Simulation summary

InGaSSe in P3m1, neutral In vacancy (next to 1 Ga and 3 S), 32-atom cell
functional: rev-vdW-DF2
remark: doubtful
net μ<sub>spin</sub> per cell: 0.223 Bohr magnetons
largest single-site spin moment (m<sub>max</sub>): 0.047 Bohr magnetons

Pb3Ti2SnO9 in P4mm, neutral H interstitial, 30-atom cell
functional: revTPSS
net μ<sub>spin</sub> per cell: 0.969 Bohr magnetons
largest single-site spin moment (m<sub>max</sub>): 0.235 Bohr magnetons

Sc8InGaAl2N12 in P-1, neutral Sc vacancy (site 1 of 4), 24-atom cell
functional: DFT-LDA
remark: doubtful
net μ<sub>spin</sub> per cell: 0.008 Bohr magnetons
largest single-site spin moment (m<sub>max</sub>): 0.006 Bohr magnetons

GeSi<sub>2</sub>N<sub>4</sub> in #6, V<sub>N</sub><sup>×</sup> (site 7 of 8), 28-atom cell
functional: DFT-LDA
remark: doubtful
net μ<sub>spin</sub> per cell: 0.223 Bohr magnetons
largest single-site spin moment (m<sub>max</sub>): 0.035 Bohr magnetons

ordered GaP<sub>0.25</sub>As<sub>0.75</sub> in #160, Sn<sub>As</sub> (site 1 of 3), 1 in 12
functional: DFT (PBE)
remark: doubtful
net μ<sub>spin</sub> per cell: 0.490 Bohr magnetons
largest single-site spin moment (m<sub>max</sub>): 0.071 Bohr magnetons

CrO<sub>3</sub> in #40, V<sub>O</sub><sup>×</sup> (site 3 of 3), 32-atom cell
functional: DFT-LDA
net μ<sub>spin</sub> per cell: 2 Bohr magnetons
largest single-site spin moment (m<sub>max</sub>): 0.785 Bohr magnetons

Sn<sub>2</sub>PtS<sub>4</sub>Se<sub>2</sub> in #156, As<sub>Se</sub> (next to 3 Pt), 1 in 8
functional: DFT (PBE)
remark: doubtful: the moment doesn't fit the electron count, so bands are partly filled on this k-mesh
net μ<sub>spin</sub> per cell: 0.778 Bohr magnetons
largest single-site spin moment (m<sub>max</sub>): 0.184 Bohr magnetons

nitratine (NaNO<sub>3</sub>), Cl<sub>O</sub>, 16.7% Cl
functional: DFT (PBEsol)
remark: doubtful
net μ<sub>spin</sub> per cell: 0.143 Bohr magnetons
largest single-site spin moment (m<sub>max</sub>): 0.037 Bohr magnetons

Ga<sub>2</sub>Al<sub>2</sub>PAs<sub>3</sub> in #1, V<sub>As</sub><sup>×</sup> (site 3 of 3), 32-atom cell
functional: r2SCAN meta-GGA
remark: doubtful
net μ<sub>spin</sub> per cell: 1 Bohr magnetons

MoTe<sub>2</sub>, Sb<sub>Te</sub> in a sheet, 12.5% Sb
functional: DFT (PBE)
remark: doubtful: the moment doesn't fit the electron count, so bands are partly filled on this k-mesh
net μ<sub>spin</sub> per cell: 0.750 Bohr magnetons
largest single-site spin moment (m<sub>max</sub>): 0.137 Bohr magnetons

MgCuP in #62, Cu<sub>P</sub><sup>×</sup>, 24-atom cell
functional: DFT (PBEsol)
net μ<sub>spin</sub> per cell: 0.004 Bohr magnetons
largest single-site spin moment (m<sub>max</sub>): 0.000 Bohr magnetons

ordered ZnTe<sub>0.25</sub>Se<sub>0.75</sub> in #215, V<sub>Zn</sub><sup>×</sup>, 32-atom cell
functional: DFT (PBE)
remark: doubtful: the moment doesn't fit the electron count, so bands are partly filled on this k-mesh
net μ<sub>spin</sub> per cell: 0.886 Bohr magnetons
largest single-site spin moment (m<sub>max</sub>): 0.185 Bohr magnetons

ordered Ga<sub>0.25</sub>Al<sub>0.75</sub>N in #26, Zn<sub>Al</sub> (site 1 of 3), 1 in 12
functional: DFT (PBE)
remark: doubtful: the moment doesn't fit the electron count, so bands are partly filled on this k-mesh
net μ<sub>spin</sub> per cell: 0.568 Bohr magnetons
largest single-site spin moment (m<sub>max</sub>): 0.126 Bohr magnetons

sinoite (Si<sub>2</sub>N<sub>2</sub>O), Al<sub>Si</sub>, 1 in 12
functional: DFT (PBE)
remark: doubtful
net μ<sub>spin</sub> per cell: 0.169 Bohr magnetons
largest single-site spin moment (m<sub>max</sub>): 0.026 Bohr magnetons

ScGaAl2N4 in Pm, O substituting for N (next to 3 Al and 1 Sc), under +3% of biaxial strain in the (010) plane ({11-20} on the underlying hexagonal axes), 1 in 16
functional: optB88-vdW
remark: doubtful
net μ<sub>spin</sub> per cell: 0.452 Bohr magnetons
largest single-site spin moment (m<sub>max</sub>): 0.068 Bohr magnetons

TiNbCo<sub>4</sub> in #216, Ta<sub>Nb</sub>, 1 in 4
functional: DFT (PBEsol)
remark: doubtful
net μ<sub>spin</sub> per cell: 4.466 Bohr magnetons
largest single-site spin moment (m<sub>max</sub>): 0.296 Bohr magnetons

MnHg2S3 in I-4m2, As substituting for S (next to 2 Hg and 2 Mn), 1 in 12
functional: DFT (PBEsol)
remark: doubtful
net μ<sub>spin</sub> per cell: 0.157 Bohr magnetons
largest single-site spin moment (m<sub>max</sub>): 3.725 Bohr magnetons

TiSnO<sub>4</sub> in #216, Sb<sub>Ti</sub>, 1 in 4
functional: r2SCAN meta-GGA
net μ<sub>spin</sub> per cell: 1 Bohr magnetons
largest single-site spin moment (m<sub>max</sub>): 0.200 Bohr magnetons

GdPtBi in #216, O<sub>i</sub><sup>×</sup>, 24-atom cell
functional: DFT (PBE)
remark: doubtful
net μ<sub>spin</sub> per cell: 55.33 Bohr magnetons
largest single-site spin moment (m<sub>max</sub>): 6.930 Bohr magnetons

Mg7ZnS8 in Cmmm, neutral Mg vacancy (site 2 of 4), 32-atom cell
functional: r2SCAN meta-GGA
remark: doubtful: the moment doesn't fit the electron count, so bands are partly filled on this k-mesh
net μ<sub>spin</sub> per cell: 1.584 Bohr magnetons
largest single-site spin moment (m<sub>max</sub>): 0.147 Bohr magnetons

WMoS<sub>2</sub>Te<sub>2</sub> in #156, Mo<sub>Te</sub><sup>×</sup> (next to 3 Mo), 24-atom cell
functional: DFT-LDA
net μ<sub>spin</sub> per cell: 2 Bohr magnetons
largest single-site spin moment (m<sub>max</sub>): 1.026 Bohr magnetons

β-Ge3N4 in P63/m, neutral N vacancy (site 2 of 2), 28-atom cell
functional: BLYP+D3
remark: doubtful: the moment doesn't fit the electron count, so bands are partly filled on this k-mesh
net μ<sub>spin</sub> per cell: 0.504 Bohr magnetons
largest single-site spin moment (m<sub>max</sub>): 0.084 Bohr magnetons

Y<sub>3</sub>Al<sub>2</sub>InN<sub>6</sub> in #157, V<sub>N</sub><sup>×</sup> (next to 1 In and 3 Y), 36-atom cell
functional: mBJ
net μ<sub>spin</sub> per cell: 1 Bohr magnetons
largest single-site spin moment (m<sub>max</sub>): 0.093 Bohr magnetons

MgCd<sub>3</sub>Zn<sub>4</sub>O<sub>8</sub> in #156, Ni<sub>Zn</sub> (site 2 of 2), 25% Ni
functional: DFT (PBEsol)
net μ<sub>spin</sub> per cell: 2.075 Bohr magnetons
largest single-site spin moment (m<sub>max</sub>): 1.538 Bohr magnetons